Calculated properties

At the r²SCAN level, a free-standing (110) slab, 2.95 nm thick, of ruthenium monoaluminide (space group #221) (14 atomic layers) (remark: magnetic here, unlike the bulk, perhaps spuriously; functionals differ widely on its moments) shows a largest atomic magnetic moment of 0.34 μB, a lowest atomic magnetic moment (negative if opposed to the largest) of -0.02 μB and a net sum of the atomic magnetic moments (per 28-atom cell) of 0.76 μB. According to r²SCAN, brittle cleavage parallel to the (001) crystallographic plane of vanadium trialuminide (space group #139) (D022 structure, cut between atomic planes 2.06 Å apart, with Al outermost on one side and V and Al on the other) (remark: r2SCAN probably overstates the clean faces' magnetism) has a largest atomic magnetic moment (at a rigid opening of 0.45 Å) of 0.46 μB, a largest atomic magnetic moment (at a rigid opening of 0.6 Å) of 0.62 μB, a largest atomic magnetic moment (at a rigid opening of 0.64 Å) of 0.66 μB, a largest atomic magnetic moment (at a rigid opening of 0.8 Å) of 0.80 μB, a largest atomic magnetic moment (at a rigid opening of 1.05 Å) of 1.02 μB and a largest atomic magnetic moment (at a rigid opening of 1.4 Å) of 1.21 μB. At the r²SCAN on rescaled PBEsol geometries level, a free-standing 0.43 nm diameter [10-10] nanowire of Co (space group P63/mmc) (6 atoms per repeat) (remark: a lower magnetic state may have been missed) shows a largest atomic magnetic moment of 2.10 μB, a lowest atomic magnetic moment (negative if opposed to the largest) of 1.95 μB and a net sum of the atomic magnetic moments (per 6-atom cell) of 12.30 μB. According to RPBE on rescaled r²SCAN geometries, a free-standing 0.64 nm diameter [100] nanowire of NiSi (space group Pnma) (14 atoms per repeat, as Ni7Si7) (remark: partly reconstructed from the ideal cut; functionals differ widely on its moments) has a largest atomic magnetic moment of 0.07 μB, a lowest atomic magnetic moment (negative if opposed to the largest) of 0.00 μB and a net sum of the atomic magnetic moments (per 14-atom cell) of 0.30 μB. At the r²SCAN level, a free-standing (111) slab, 1.1 nm thick, of elemental rhodium (space group #225) (5 atomic layers, with 8 H atoms/nm² adsorbed in an ordered layer on the top face) (remark: magnetic here, unlike the bulk, perhaps spuriously; functionals differ widely on its moments) shows a largest atomic magnetic moment of 0.31 μB, a lowest atomic magnetic moment (negative if opposed to the largest) of -0.06 μB and a net sum of the atomic magnetic moments (per 11-atom cell) of 1.01 μB. At the r²SCAN level, a free-standing 0.56 nm diameter [001] nanowire of TiSi2 (space group Fddd) (with a the shortest axis and c the longest, 15 atoms per repeat, as Ti5Si10) (remark: partly reconstructed from the ideal cut; magnetic here, unlike the bulk, perhaps spuriously) shows a largest atomic magnetic moment of 0.52 μB, a lowest atomic magnetic moment (negative if opposed to the largest) of -0.28 μB and a net sum of the atomic magnetic moments (per 15-atom cell) of 0.02 μB. At the r²SCAN level, an isolated [001] wire in vacuum, 0.59 nm in diameter, of iridium monosilicide (space group #62) (12 atoms per repeat, as Ir6Si6) (remark: partly reconstructed from the ideal cut; magnetic here, unlike the bulk, perhaps spuriously; its moments gain little, and may vanish with more k-points) shows a largest atomic magnetic moment of 0.36 μB, a lowest atomic magnetic moment (negative if opposed to the largest) of -0.03 μB and a net sum of the atomic magnetic moments (per 12-atom cell) of 0.74 μB. According to PBEsol on rescaled r²SCAN geometries, a free-standing 0.73 nm thick (100) film of RuSi (space group Pm-3m) (5 atomic layers, both faces Si-terminated) has a largest atomic magnetic moment of 0.12 μB, a lowest atomic magnetic moment (negative if opposed to the largest) of 0.00 μB and a net sum of the atomic magnetic moments (per 5-atom cell) of 0.42 μB. At the RPBE on rescaled r²SCAN geometries level, an isolated [001] wire in vacuum, 1.28 nm in diameter, of moly disilicide (space group #139) (75 atoms per repeat, as Mo25Si50) (remark: functionals differ widely on its moments; its moments gain little, and may vanish with more k-points) shows a largest atomic magnetic moment of 0.00 μB. At the RPBE on rescaled PBEsol geometries level, a free-standing (100) slab, 0.42 nm thick, of cobalt monoaluminide (space group #221) (3 atomic layers, both faces Al-terminated) shows a largest atomic magnetic moment of 0.64 μB, a lowest atomic magnetic moment (negative if opposed to the largest) of 0.02 μB and a net sum of the atomic magnetic moments (per 3-atom cell) of 0.68 μB. According to PBEsol on rescaled r²SCAN geometries, a free-standing (112) slab, 0.23 nm thick, of titanium trialuminide (space group #139) (D022 structure, 1 atomic layer) has a largest atomic magnetic moment of 1.23 μB, a lowest atomic magnetic moment (negative if opposed to the largest) of 0.02 μB and a net sum of the atomic magnetic moments (per 4-atom cell) of 1.29 μB. According to PBEsol on rescaled r²SCAN geometries, a free-standing 1.15 nm thick (111) film of Nb (space group Im-3m) (12 atomic layers) (remark: functionals differ widely on its moments) has a largest atomic magnetic moment of 0.00 μB. According to PBEsol on rescaled r²SCAN geometries, a free-standing 0.56 nm diameter [010] nanowire of TiSi (space group Pnma) (6 atoms per repeat, as Ti3Si3) has a largest atomic magnetic moment of 0.75 μB, a lowest atomic magnetic moment (negative if opposed to the largest) of -0.02 μB and a net sum of the atomic magnetic moments (per 6-atom cell) of 1.21 μB. At the PBEsol on rescaled r²SCAN geometries level, a free-standing (112) slab, 1.09 nm thick, of tantalum monophosphide (space group #109) (10 atomic layers, unlike faces with the top one Ta-terminated) (remark: functionals differ widely on its moments) shows a largest atomic magnetic moment of 0.00 μB. At the RPBE on rescaled r²SCAN geometries level, a free-standing 1.25 nm diameter [110] nanowire of NbP (space group I41md) (36 atoms per repeat, as Nb18P18) (remark: partly reconstructed from the ideal cut; functionals differ widely on its moments; its moments gain little, and may vanish with more k-points) shows a largest atomic magnetic moment of 0.45 μB, a lowest atomic magnetic moment (negative if opposed to the largest) of -0.02 μB and a net sum of the atomic magnetic moments (per 36-atom cell) of 0.60 μB. At the r²SCAN level, a free-standing (11-20) slab, 1.1 nm thick, of osmium (space group #194) (8 atomic layers) (remark: the relaxation wasn't fully converged; magnetic here, unlike the bulk, perhaps spuriously; functionals differ widely on its moments) shows a largest atomic magnetic moment of 0.48 μB, a lowest atomic magnetic moment (negative if opposed to the largest) of 0.00 μB and a net sum of the atomic magnetic moments (per 16-atom cell) of 2.12 μB. According to r²SCAN, a free-standing 0.6 nm diameter [110] nanowire of TiAl (space group P4/mmm) (indices of the four-atom cell, 5 atoms per repeat, as Al3Ti2) (remark: magnetic here, unlike the bulk, perhaps spuriously; another spin state competes) has a largest atomic magnetic moment of 1.23 μB, a lowest atomic magnetic moment (negative if opposed to the largest) of -0.02 μB and a net sum of the atomic magnetic moments (per 5-atom cell) of 2.22 μB. According to r²SCAN, a free-standing (111) slab, 0.22 nm thick, of iridium (space group #225) (1 atomic layer) (remark: the relaxation wasn't fully converged; magnetic here, unlike the bulk, perhaps spuriously) has a largest atomic magnetic moment of 1.32 μB and a net sum of the atomic magnetic moments (per 1-atom cell) of 1.32 μB. At the r²SCAN level, a free-standing (111) slab, 0.62 nm thick, of copper (space group #225) (3 atomic layers, with 9 O atoms/nm² adsorbed in an ordered layer on the top face) (remark: magnetic here, unlike the bulk, perhaps spuriously; functionals differ widely on its moments) shows a largest atomic magnetic moment of 0.36 μB, a lowest atomic magnetic moment (negative if opposed to the largest) of 0.00 μB and a net sum of the atomic magnetic moments (per 7-atom cell) of 0.70 μB. According to PBEsol on rescaled r²SCAN geometries, an isolated [0001] wire in vacuum, 1.22 nm in diameter, of elemental ruthenium (space group #194) (37 atoms per repeat) (remark: functionals differ widely on its moments; another spin state competes) has a largest atomic magnetic moment of 0.55 μB, a lowest atomic magnetic moment (negative if opposed to the largest) of -0.54 μB and a net sum of the atomic magnetic moments (per 37-atom cell) of 0.39 μB. According to PBEsol on rescaled r²SCAN geometries, a free-standing 0.47 nm diameter [111] nanowire of W (space group Im-3m) (3 atoms per repeat) (remark: functionals differ widely on its moments) has a largest atomic magnetic moment of 0.00 μB. According to RPBE on rescaled r²SCAN geometries, an isolated [110] wire in vacuum, 0.78 nm in diameter, of scandium trialuminide (space group #221) (16 atoms per repeat, as Al12Sc4) (remark: functionals differ widely on its moments; its moments gain little, and may vanish with more k-points) has a largest atomic magnetic moment of 0.00 μB. According to r²SCAN, an isolated [100] wire in vacuum, 1.24 nm in diameter, of tantalum monoarsenide (space group #109) (24 atoms per repeat, as Ta12As12) (remark: partly reconstructed from the ideal cut; magnetic here, unlike the bulk, perhaps spuriously; its moments gain little, and may vanish with more k-points) has a largest atomic magnetic moment of 0.30 μB, a lowest atomic magnetic moment (negative if opposed to the largest) of -0.25 μB and a net sum of the atomic magnetic moments (per 24-atom cell) of 0.02 μB. According to r²SCAN, a free-standing 0.94 nm diameter [111] nanowire of TiN (space group Fm-3m) (54 atoms per repeat, as Ti27N27) (remark: magnetic here, unlike the bulk, perhaps spuriously; functionals differ widely on its moments) has a largest atomic magnetic moment of 0.46 μB, a lowest atomic magnetic moment (negative if opposed to the largest) of -0.05 μB and a net sum of the atomic magnetic moments (per 54-atom cell) of 5.01 μB. According to PBEsol on rescaled r²SCAN geometries, a free-standing 0.46 nm diameter [010] nanowire of PtSi (space group Pnma) (4 atoms per repeat, as Pt2Si2) (remark: the relaxation wasn't fully converged; functionals differ widely on its moments; its moments gain little, and may vanish with more k-points; another spin state competes) has a largest atomic magnetic moment of 0.00 μB. According to r²SCAN, an isolated [111] wire in vacuum, 0.59 nm in diameter, of cobalt monosilicide (space group #198) (20 atoms per repeat, as Co10Si10) (remark: a lower magnetic state may have been missed; magnetic here, unlike the bulk, perhaps spuriously) has a largest atomic magnetic moment of 1.45 μB, a lowest atomic magnetic moment (negative if opposed to the largest) of -0.04 μB and a net sum of the atomic magnetic moments (per 20-atom cell) of 12.16 μB. According to RPBE on rescaled r²SCAN geometries, a free-standing (0001) slab, 0.8 nm thick, of molybdenum monophosphide (space group #187) (5 atomic layers, both faces Mo-terminated) (remark: functionals differ widely on its moments) has a largest atomic magnetic moment of 0.00 μB. According to PBEsol on rescaled r²SCAN geometries, an isolated [10-10] wire in vacuum, 0.99 nm in diameter, of tantalum(III) nitride (space group #187) (36 atoms per repeat, as Ta18N18) has a largest atomic magnetic moment of 0.32 μB, a lowest atomic magnetic moment (negative if opposed to the largest) of -0.20 μB and a net sum of the atomic magnetic moments (per 36-atom cell) of 0.95 μB. At the PBEsol on rescaled r²SCAN geometries level, a free-standing (11-20) slab, 1.17 nm thick, of tungsten monocarbide (space group #187) (8 atomic layers) (remark: functionals differ widely on its moments) shows a largest atomic magnetic moment of 0.00 μB. According to PBEsol on rescaled r²SCAN geometries, an isolated [110] wire in vacuum, 1.15 nm in diameter, of nickel monoaluminide (space group #221) (36 atoms per repeat, as Al18Ni18) (remark: functionals differ widely on its moments; its moments gain little, and may vanish with more k-points) has a largest atomic magnetic moment of 0.00 μB. According to r²SCAN, a free-standing (111) slab, 0.48 nm thick, of elemental tantalum (space group #229) (5 atomic layers) (remark: magnetic here, unlike the bulk, perhaps spuriously; functionals differ widely on its moments) has a largest atomic magnetic moment of 0.56 μB, a lowest atomic magnetic moment (negative if opposed to the largest) of -0.56 μB and a net sum of the atomic magnetic moments (per 5-atom cell) of 0.00 μB.